Simulation summary

We ran r2SCAN+rVV10 on orthorhombic LiC (112) on a tetragonal AlInP2 (100) [zincblende (110)] substrate, coincidence cell 3 and found that its work of separation is 1.44 J/m², its shortest distance across is 2.00 Å and its interface dipole is -1.72 eV. When P-3m1 Ta2C(01-11) on P-6m2 TaN(10-10) is calculated with r2SCAN+rVV10, the work of separation is 3.19 J/m², the shortest distance across is 2.08 Å and the contact potential is -0.950 eV. When C2/m AlNbO4(001) on Fm-3m LiI(111) is calculated with r2SCAN+rVV10, the work of separation is 0.512 J/m², the shortest distance across is 1.96 Å and the interface dipole is -0.543 eV. We ran r2SCAN+rVV10 on P42/mnm MgH2(100) on R-3 ZnSnF6(11-20) and found that its work of separation is 1.58 J/m², its shortest distance across is 1.63 Å and its interface dipole is -1.28 eV. When Pnnm Pd2B(010) on P63/mmc Ru(10-10), fit 3 is calculated with r2SCAN+rVV10, the work of separation is 3.91 J/m², the shortest distance across is 2.04 Å and the contact potential is -0.344 eV. We ran r2SCAN+rVV10 on tetragonal InGaP2 (100) [zincblende (110)] on a cubic Na2Se (110) substrate and found that its work of separation is 0.589 J/m², its shortest distance across is 2.75 Å and its interface dipole is 1.39 eV. When hexagonal YGa2 (0001) on a tetragonal Ba2SnO4 (001) substrate, coincidence cell 2 is calculated with r2SCAN+rVV10 (remark: this method failed a lab check: work of separation), the work of separation is 0.865 J/m². When Im-3m K(100) on Fm-3m MgO(100) is calculated with r2SCAN+rVV10 (remark: this method failed a lab check: work of separation), the work of separation is 0.200 J/m². When R-3m Ba3V2O8(01-12) on P42/mnm SnO2(100) is calculated with r2SCAN+rVV10, the work of separation is 1.02 J/m², the shortest distance across is 2.02 Å and the interface dipole is -1.51 eV. We ran r2SCAN+rVV10 on the interface between Re (0001) and baddeleyite-type HfO2 (−111) (remark: this method failed a lab check: a work of adhesion's change between two substrates) and found that its work of separation is 1.60 J/m², its work of adhesion (at most twice the metal's surface energy) is 1.60 J/m² and its contact angle is 120 degrees. When Fm-3m Mg2Sn(110) on Pnma LaScO3(001) is calculated with r2SCAN+rVV10, the work of separation is 1.49 J/m², the shortest distance across is 1.96 Å and the interface dipole is 1.49 eV. We ran r2SCAN+rVV10 on monoclinic Ba3P14 (010) on a cubic ScN (100) substrate and found that its work of separation is 0.438 J/m², its shortest distance across is 2.73 Å and its interface dipole is 0.791 eV.